Calculations on AsP3 (R3m) with rev-vdW-DF2 yield a lattice parameter a of 3.465 angstrom, a c of 22.88 angstrom, a calculated density of 3.514 g/cm3, a ⟨d$_{NN}$⟩ of 2.350 angstrom and a mean separation ⟨d⟩ between arsenic and its 3 closest neighbors of 2.387 angstrom.
Calculations on Bi substituting for Ti (site 3 of 4) in Ti5Nb3CN7 (Cm) (1 in 10) with r2SCAN meta-GGA yield a lattice parameter a of 6.184 angstrom, a lattice parameter b of 8.740 angstrom, a c of 6.206 angstrom, an avg. dopant–NN distance (6 neighbors) of 2.326 angstrom and a per-atom volume change ΔV/V$_0$ of 4.258 %.
With HSE06 hybrid DFT, we obtain for NbTaY$_6$O$_{14}$ (C2/m) a lattice parameter a of 10.46 angstrom, a lattice parameter b of 7.390 angstrom and a c of 7.450 angstrom.
Calculations on Pt$_5$Co (Amm2) with DFT (PBEsol) yield a lattice parameter a of 4.545 angstrom, a lattice parameter b of 2.718 angstrom and a c of 14.12 angstrom.
With HSE06 hybrid DFT, we obtain for Tl2LiAgBr2Cl2 (Pmm2) a lattice parameter a of 4.316 angstrom, a lattice parameter b of 5.413 angstrom, a c of 10.07 angstrom, a calculated density of 5.326 g/cm3, a ⟨d$_{NN}$⟩ of 2.743 angstrom and a mean Br NN distance of 2.719 angstrom.
With HSE06 hybrid DFT, we obtain for Cd$_{Na}$ (site 1 of 2) in TlNa$_4$I$_5$ (Immm) (1 in 12) a lattice parameter a of 4.653 angstrom, a lattice parameter b of 6.732 angstrom, a c of 23.52 angstrom, an avg. dopant–NN distance (6 neighbors) of 3.328 angstrom and a per-atom volume change ΔV/V$_0$ of 0.579 %.
With DFT (PBEsol), we obtain for Ag$_{Ir}$ in AlZnIr$_2$ (P4/mmm) (1 in 16) a lattice parameter a of 2.991 angstrom, a c of 6.012 angstrom, an avg. dopant–NN distance (8 neighbors) of 2.644 angstrom and a per-atom volume change ΔV/V$_0$ of 0.755 %.
Calculations on V$_2$Mo$_2$S$_7$Se (P3m1) with r²SCAN+D3(BJ) yield a lattice parameter a of 3.186 angstrom and a c of 24.56 angstrom.
With r2SCAN meta-GGA, we obtain for AlAuHf (F-43m) a lattice parameter a of 6.250 angstrom.
With r²SCAN+rVV10, we obtain for 6R-tantalum diselenide a lattice parameter a of 3.469 angstrom and a c of 38.01 angstrom. When it is measured, a = 3.455 Å (6R).
With DFT (PBEsol), we obtain for K$_{Sr}$ in ZnSrF$_4$ (C2/c) (1 in 4) a lattice parameter a of 7.816 angstrom, a lattice parameter b of 11.54 angstrom, a c of 5.531 angstrom, an avg. dopant–NN distance (8 neighbors) of 2.646 angstrom and a per-atom volume change ΔV/V$_0$ of 2.015 %.
Calculations on Ga$_{Sn}$ (next to 4 Ag, 2 Cu and 8 Ni) in Sn$_4$Cu$_3$AgNi$_8$ (P4/mmm) (1 in 8) with r2SCAN meta-GGA yield a lattice parameter a of 4.215 angstrom, a c of 11.81 angstrom, an avg. dopant–NN distance (14 neighbors) of 2.733 angstrom and a per-atom volume change ΔV/V$_0$ of -1.392 %.